Calculations on AuGaSTe in Cc with r2SCAN yield a compression modulus of 27 GPa.